Simulation summary

| formula | case | functional | remark | core-level Co 2p3/2 binding-energy shift (relative to the substrate's own line) [eV] | initial-state part of the Co 2p3/2 shift (relative to the substrate's own line) [eV] | final-state (screening) part of the Co 2p3/2 shift (relative to the substrate's own line) [eV] |
|---|---|---|---|---|---|---|
| bare (0001)-oriented cobalt surface | surface Co atom (bonded to 9 Co, and to Cl of the adsorbate; 0.1 Å above the adsorbate-free surface's top heavy atom; one of 9 alike) beside reacted PCl3 (split into P (on Co) and 3 × Cl (on Co)), areal coverage of 1.19 per square nanometer | r²SCAN ΔSCF on r²SCAN+rVV10 geometries | its lab check passed, but had no case like this; other products may be lower; about the mean of a spin-split line | -0.14 | -0.16 | 0.02 |